DFT results

r²SCAN+rVV10 predicts that a surface Rh atom (bonded to H and 9 Rh; level with the adsorbate-free surface's top heavy atom; one of 2 alike) beside the adsorbed product of the step NH3 → NH2* + H* (NH3 dissociates at a bond to H) on pristine rhodium (111) substrate (θ = 1.01 nm⁻²) (remark: the product may have lower forms) has a Rh-H bond distance of 1.86 Å, a shortest Rh–Rh bond length of 2.63 Å and a maximum Rh–Rh bond length of 2.77 Å.